Computed values

Compound & Case & Functional & Remark & Minimum Si–Ni bond length [Å] & Maximum Si–Ni bond length [Å] & Silicon–silicon bond length [Å] & d(Si–C_ads) [Å] \\
\hline
clean (010) face of orthorhombic NiSi (Pnma, shortest axis b) & surface Si atom (bonded to 4 Ni and Si, and to C of the adsorbate; 0.2 Å above the adsorbate-free surface's top heavy atom; one of 2 alike) beside reacted GaEt3 (split into C2H5Ga (on Ni) and 2 × C2H5 (on Si)), areal coverage of 0.89 per square nanometer & r2SCAN+rVV10 & the thin slab distorts; the surface is metastable, as it has a lower form; other products may be lower & 2.27 & 2.47 & 2.47 & 1.91 \\